Calculated properties

Formula, Symmetry, Case, Functional, Remark, ΔEf [eV]
AgCu2SbTe4, I-42m, "neutral Ag vacancy, 40-atom cell, from the pure elements", r²SCAN+SOC, doubtful: it includes the strain energy of another functional's geometry, 0.36